Simulation summary

Task: estimate the DD-PBE0 on HSE06 geometries result for F on O's site next to interstitial H in alpha-quartz GeO2 in P3121 (charge +1, spin 1/2, about C1 symmetry, nucleus: Ge with 3 O at 1.76 to 1.94 Å, part of the defect and with the most spin) (remark: this charge is never the stable one; the isotropic part lacks core polarization).
Answer: isotropic ⁷³Ge hyperfine coupling a -888 MHz and axial ⁷³Ge hyperfine coupling b (A∥ = a + 2b) -17.8 MHz

Task: estimate the HSE06 at r2SCAN's lattice result for Si on Hf's site next to a vacancy of O in HfO2 in Pca21 (charge +1, at a 4-fold site of O, C1 symmetry, atom: the defect's Si, with 6 O as neighbours).
Answer: single-atom (Einstein) wavenumber (stiffest axis, with all other atoms held) 524 cm-1

Task: estimate the r2SCAN+rVV10//rev-vdW-DF2 result for SiH$_{3}$CH$_{3}$* dissociation to SiH$_{2}$CH$_{3}$* + H* on the (10$\bar{1}$2) face of Si-terminated NbSi$_{2}$ carrying 3.9 N(CH$_{3}$)$_{2}$ per nm² (1.53 nm² cell) (remark: the same calculation in rev-vdW-DF2 missed its lab check on clean surfaces' barriers; the surface itself rearranges; the layer rearranges into a higher form than its reference, and a lower one may exist).
Answer: reverse activation barrier from the separately adsorbed products 1.09 eV

Q: What does HSE06 ΔSCF on r2SCAN+rVV10 geometries give for a C atom (bonded to 2 H, C and Zn, and to Zn of the surface) of intact adsorbed ZnEt2 on hydroxylated wurtzite ZnO(0001), with 5.6 bridging OH per nm² (coverage 0.92 per nm²) (remark: its lab check passed, but had no case like this; the slab has an unscreened polarization field; the slab's own field lowers the top's lines by roughly 0.2 eV against the substrate's; at best metastable, as a reacted form is lower; a bond of the surface opens)?
A: The core-level C 1s binding energy (from the vacuum level of the adsorbate-free surface, calibrated to one measured line) is 287.70 eV.

Q: What does PBEsol give for a lone Ge ad-atom on Zn(0001) (remark: not checked against measurements)?
A: The adsorption energy from the free atom (negative if bound) is -3.146 eV.

Task: estimate the r2SCAN-D4/SMD//B3LYP-D4 result for Si–Ge bond cleavage in SiH$_{2}$(OH)-Ge(SiH$_{3}$)$_{3}$ (a cluster model of SiGe) by F⁻ in aqueous solution (3 further explicit waters, etchant at 1 mol/L, associative path) (remark: this method missed its lab check).
Answer: Gibbs energy of the reactant complex relative to the separated reactants (25 °C) 14.4 kJ/mol, Gibbs energy of the first transition state relative to the separated reactants (Si-F forms, 25 °C) 32.4 kJ/mol, Gibbs energy of the second intermediate relative to the separated reactants (with the bond broken and a new group on the center, 25 °C) -9.7 kJ/mol, Gibbs energy of the third transition state relative to the separated reactants (H transfer, 25 °C) 2.5 kJ/mol and Gibbs energy of the product complex relative to the separated reactants (25 °C) -38.7 kJ/mol

Task: estimate the PBEsol ΔSCF on HSE06 geometries result for an O atom (bonded to 2 Ge at 1.75 to 1.76 Å with an angle of 121°; 2.1 Å from the defect's centre; 0.7 Å into the amorphous GeO2 from the interface) at a Ge dangling bond (backed by two O and one Ge) with added F (charge 0; 1.7 Å into the amorphous GeO2 from the interface) in a stack of GeO$_{2}$ on (001) germanium (model 2) (remark: atoms' shifts narrowly missed their lab check; one small model of the interface).
Answer: core-level O 1s binding-energy shift (relative to the mean line inside the amorphous GeO2 without the defect) -0.89 eV, initial-state part of the O 1s shift (relative to the mean line inside the amorphous GeO2 without the defect) -0.12 eV and final-state (screening) part of the O 1s shift (relative to the mean line inside the amorphous GeO2 without the defect) -0.77 eV

Q: What does r2SCAN on r2SCAN+rVV10 geometries give for a C atom (bonded to 3 H and In; one of 3 alike) of intact adsorbed InMe3 on NH$_{2}$/H-terminated AlN(10$\bar{1}$0) (one NH$_{2}$ on each top-layer Al, one H on each top-layer N) (coverage 1.08 per nm²)?
A: The Bader charge of C (ground state) is -0.35 e, the Bader charge of C (with the core hole, counting its charge) is -1.20 e, the adsorbate's gain of Bader electrons with the core hole (which overstates the charge transfer) is 0.11 and the range of the initial-state C 1s shifts over the like atoms (highest less lowest) is 0.29 eV.

Task: estimate the optB86b-vdW on r2SCAN geometries result for Nb$_{\mathrm{Si}}$ in cubic molybdenum silicide (Mo$_{3}$Si) in No. 223 (remark: not checked against measurements).
Answer: solution energy (against bulk Nb and bulk Si) 2.13 eV

Task: estimate the ωB97M-V/C-PCM//B3LYP-D4 result for OH⁻-induced splitting of InCl$_{2}$(H$_{2}$O)-OIn(OH)$_{2}$(H$_{2}$O) (In$_{2}$O$_{3}$ model cluster) at its In–O bond under aqueous conditions (3 further explicit waters, etchant at 1 mol/L, hydrolysis) (remark: this method missed its lab check; includes the metal's uptake of water; the metal may hold too few waters; forms with a further bridge, which can be much lower, were left out).
Answer: Gibbs energy of the reactant complex relative to the separated reactants (25 °C) -127.8 kJ/mol, Gibbs energy of the transition state relative to the separated reactants (In-O breaks, 25 °C) -94.8 kJ/mol and Gibbs energy of the product complex relative to the separated reactants (25 °C) -98.0 kJ/mol

Q: What does r2SCAN on r2SCAN+rVV10 geometries give for a surface Pd atom (bonded to H and 9 Pd; level with the adsorbate-free surface's top heavy atom; one of 3 alike) beside reacted SiHMe3 (split into C3H9Si (on Pd) and H (on Pd)) on bare Pd(111) surface (coverage 0.95 per nm²) (remark: other products may be lower)?
A: The Bader charge of Pd (ground state) is 0.00 e and the Bader charge of Pd (with the core hole, counting its charge) is 0.19 e.

Q: What does rev-vdW-DF2 give for the band of the skeletal bend at C bonded to two C and three Ru (mixed with the Ru-C stretch of CH bonded to two C and Ru; bend of CH bonded to two C and Ru; one mode per cell) at the reacting site after the step C5H5* → C5H4* + H* (earlier: Cp is adsorbed alone) on bare Ru(0001) (1.0 nm² cell) (remark: not checked against measurements; the product may have lower forms)?
A: The infrared intensity (per cell, field normal to the surface) is 2.2 km/mol.

Task: estimate the HSE06 on r2SCAN+rVV10 geometries result for tetragonal (P42/nmc) ZrO2 with Gd on 12.5% of the cation sites and F on 6.25% of the anion sites (stress-free, one quasi-random Zr28Gd4O60F4 cell) (remark: not checked against measurements; 4f levels left out).
Answer: calculated band gap (counting any defect levels) 5.72 eV

Task: estimate the CCSD(T)//ωB97X-D3(BJ) result for the gas-phase ion-pair formation e⁻ + PhPO3H2 → C6H6O2P⁺ (SMILES O=[P](O)c1ccccc1) + OH⁻ + e⁻ (parent molecule: phenylphosphonic acid) (remark: not checked against measurements).
Answer: thermochemical threshold energy at 0 K 10.24 eV

Q: What does optB88-vdW//rev-vdW-DF2 give for Si$_{2}$H$_{6}$* on Si-terminated C54-TiSi$_{2}$(111) precovered by I* at 5.9 nm⁻² (1.36 nm² cell) (remark: the layer has a lower arrangement that the search missed; a rough estimate, and no saddle)?
A: The energy to press the molecule through the layer, relative to the gas is 0.05 eV.

Task: estimate the PW6B95-D3(BJ)//ωB97X-D3(BJ) result for the reactant complex of the gas-phase abstraction Ir(acac)(CO)2 + O → Ir(CH3C(O)CHC(CH2)O)(CO)2 + OH (triplet; acac: acetylacetonate) (remark: not checked against measurements).
Answer: enthalpy at 298 K relative to the separated reactants -91.4 kJ/mol

Q: What does r2SCAN with half a core hole give for an O atom (neighbours Ga at 1.90 Å (which has 4 O), Ga at 1.95 Å (4 O), Zn at 2.09 Å (4 O), In at 2.31 Å (4 O); 2.86 Å from the defect) at an O vacancy (charge +2; the missing O was bonded to 1 In and 2 Ga; nearest metals In at 2.1 Å, Ga at 2.6 Å, Ga at 2.6 Å, In at 3.3 Å and Zn at 3.4 Å) in a-InGaZnO$_{4}$ at a low density of 5.53 g/cm³ (remark: such values missed their lab check; a learned potential made the glass)?
A: The shift of the onset of the O K-edge absorption (relative to the same atom without the defect) is -0.24 eV and the shift of the centroid of the O K-edge absorption (relative to the same atom without the defect) is 0.01 eV.

Q: What does HSE06 give for the V$_{\mathrm{O}}$-La$_{\mathrm{Zr}}$ complex in baddeleyite (ZrO$_{2}$) (charge 0, spin 1/2, on the O site with 3 Zr at a mean 2.09 Å, about C1 symmetry, nucleus: O with 3 Zr at 2.09 to 2.16 Å and 1 La at 3.13 Å, 4.63 Å from the atom with the most spin)?
A: The isotropic ¹⁷O hyperfine coupling a is -5.74 MHz, the axial ¹⁷O hyperfine coupling b (A∥ = a + 2b) is -2.09 MHz, the quadrupole coupling eQVzz/h of ¹⁷O is -1.14 MHz, the field-gradient asymmetry η is 0.71, the net spin on the atom (in its Voronoi cell) is 0.035 electrons and the net s spin on the atom (in its PAW sphere) is 0.001 electrons.

Q: What does HISS give for an O vacancy with added F near the interface of SiO2 on the polar faces of 4H-SiC (5.0 Å into the amorphous SiO2 from interface 1, the Si face, (0001), of 4H-SiC against SiO2) (remark: one site in one model; one charge is only metastable; the same calculation in HSE06 missed its lab check)?
A: The transition level above valence band of 4H-SiC (0/-1) is 3.78 eV.

Task: estimate the LC-ωPBE-D3(BJ)/SMD//B3LYP-D4 result for the attack of aqueous F⁻, accompanied by NH$_{4}$⁺, on SiGe (modeled by the GeH(SiH$_{3}$)(OH)-SiH$_{3}$ cluster) with rupture of the Ge–Si bond (3 further explicit waters, etchant at 1 mol/L, its parts already together, an alternative to the lowest path found, direct path with no adduct) (remark: this method missed its lab check; ωB97M-V's barriers for Ge and SiGe are far above those from measured etch rates).
Answer: Gibbs energy barrier at 25 °C (largest rise from the reactants or any minimum reached first) 155.8 kJ/mol

Task: estimate the LC-ωPBE-D3(BJ)/SMD//B3LYP-D4 result for the aq. reaction producing SiH$_{3}$(ONH$_{2}$) + GeH$_{4}$ from NH$_{2}$OH + SiH$_{3}$(GeH$_{3}$) (undissociated molecules at 1 mol/L in pure water, no explicit solvent) (remark: checked against only a few measurements).
Answer: Gibbs energy of reaction at 25 °C -48.3 kJ/mol

Task: estimate the binary-encounter-Bethe (BEB) theory on G0W0 levels//ωB97X-D3(BJ) result for gaseous Si(SiH3) (name: (silyl)silicon) (remark: not checked against measurements).
Answer: total electron-impact ionization cross section at 8 eV 0.00882 Å², total electron-impact ionization cross section at 10 eV 0.614 Å², total electron-impact ionization cross section at 12 eV 1.48 Å², total electron-impact ionization cross section at 15 eV 3.07 Å², total electron-impact ionization cross section at 20 eV 5.54 Å² and total electron-impact ionization cross section at 30 eV 8.26 Å²

Q: What does r2SCAN-D4/SMD//B3LYP-D4 give for joint attack of aqueous H$_{3}$PO$_{4}$ and H$_{3}$O⁺ on cluster-modeled low-k organosilicate (Si(CH$_{3}$)$_{2}$(OH)-OSi(OH)$_{3}$) with Si-O bond rupture (3 further explicit waters, etchant at 1 mol/L, its parts already together, associative path) (remark: this method missed its lab check)?
A: The Gibbs energy barrier at 25 °C (largest rise from the reactants or any minimum reached first) is 94.8 kJ/mol and the log10 of the Eyring rate per bond in s⁻¹ (25 °C, 1 mol/L of preassociated etchant) is -3.8.

Q: What does r2SCAN on r2SCAN+rVV10 geometries give for a C atom (bonded to 3 H and N; C-N 1.45 Å; one of 6 alike) of intact adsorbed Sn(NMe2)4 on Si(100)-(2×1):F with F–Si–Si–F dimers (coverage 0.85 per nm²) (remark: at best metastable, as a reacted form is lower)?
A: The Bader charge of C (ground state) is 0.36 e, the Bader charge of C (with the core hole, counting its charge) is -0.75 e, the adsorbate's gain of Bader electrons with the core hole (which overstates the charge transfer) is 0.12 and the range of the initial-state C 1s shifts over the like atoms (highest less lowest) is 0.44 eV.

Task: estimate the PBE0-D3(BJ)/SMD//B3LYP-D4 result for the aqueous cleavage of the Si-O bond of Si(NH2)3-OSiH3 (a cluster model of silicon oxynitride) by HO2⁻ (keeping its O-O bond) (3 further explicit waters, etchant at 1 mol/L, an alternative to the lowest path found, associative path) (remark: this method missed its lab check).
Answer: Gibbs energy barrier at 25 °C (largest rise from the reactants or any minimum reached first) 53.0 kJ/mol

Task: estimate the LC-ωPBE-D3(BJ)/SMD//B3LYP-D4 result for the aqueous oxidation of the Ge-Si bond of GeH2(OH)-SiH3 (a cluster model of SiGe) by H2O2 with HF (3 further explicit waters, etchant at 1 mol/L, its parts already together, multistep oxidation) (remark: this method missed its lab check; the change with temperature is unreliable; ωB97M-V's barriers for Ge and SiGe are far above those from measured etch rates).
Answer: log10 of the Eyring rate per bond in s⁻¹ (80 °C, 1 mol/L of preassociated etchant) -6.0

Task: estimate the r²SCAN result for a Zn atom (bonded to 4 O; 3.14 Å from the defect) at an O vacancy holding one H (charge +1; as H on metal; the missing O was bonded to 1 Ga and 3 Zn; nearest metals Zn at 1.8 Å, Zn at 1.9 Å, Zn at 2.8 Å, Ga at 3.0 Å and Zn at 3.2 Å) in amorphous ternary oxide containing gallium and zinc in a mole ratio of 1 to 2 (remark: such values missed their lab check; a learned potential made the glass; includes a lasting rearrangement of the glass).
Answer: quadrupole coupling C_Q of ⁶⁷Zn -36.5 MHz and field-gradient asymmetry η 0.72

Task: estimate the HSE06 on r2SCAN geometries result for an O atom (bonded to 1 In and 3 Zn; 3.42 Å from the defect) at an O vacancy (charge +2; the missing O was bonded to 2 In and 1 Zn; nearest metals In at 2.4 Å, In at 2.4 Å, Zn at 2.7 Å, Zn at 3.0 Å and Zn at 3.4 Å) in amorphous ternary oxide containing indium and zinc in a mole ratio of 1 to 3 (remark: such values missed their lab check; a learned potential made the glass).
Answer: quadrupole coupling C_Q of ¹⁷O 2.64 MHz

Q: What does LC-ωPBE-D3(BJ)/SMD//B3LYP-D4 give for the aqueous cleavage of the Si-N bond of SiCl(OH)2-NHSiH3 (a cluster model of nitride with leftover Cl) by HF with H3PO4 (3 further explicit waters, etchant at 1 mol/L, its parts already together, associative path) (remark: this method missed its lab check)?
A: The Gibbs energy of the fourth intermediate relative to the separated reactants (adduct, 25 °C) is -10.4 kJ/mol, the Gibbs energy of the fifth transition state relative to the separated reactants (Si-N breaks, 25 °C) is 16.9 kJ/mol and the Gibbs energy of the product complex relative to the separated reactants (25 °C) is -35.9 kJ/mol.

Task: estimate the DD-r2SCAN result for Sb$_{\mathrm{i}}$ in rutile SnO$_{2}$ (in the lowest form on its migration path) (remark: not checked against measurements).
Answer: relaxation volume (charge +3, Fermi level at the valence band top) 23.6 Å³ and relaxation volume (charge +3, Fermi level at the conduction band bottom) 49.4 Å³

Q: What does rev-vdW-DF2 give for an ordered monolayer of the alkyne C12H5F17 (R-C≡CH → RCC* + ½ H2, R = 1H,1H,2H,2H-perfluorodecyl) on clean aluminum (111) surface (2.42 molecules per nm², 1 per cell)?
A: The number of gauche bonds in the tails is 0 per cell, the mean number of bonds to the surface is 2 per molecule and the mean bond length from the molecule's C to the surface's Al is 2.15 Å.

Q: What does LAK on r2SCAN geometries give for an O atom (bonded to 2 Ga and 1 Zn; 3.99 Å from the defect) at interstitial H (charge +1; as a hydroxyl; nearest metals Ga at 2.3 Å, Zn at 2.6 Å, Zn at 2.6 Å, Ga at 3.0 Å and Zn at 3.3 Å) in amorphous ternary oxide containing gallium and zinc in a mole ratio of 2 to 1 (remark: such values missed their lab check; a learned potential made the glass)?
A: The quadrupole coupling C_Q of ¹⁷O is 2.37 MHz.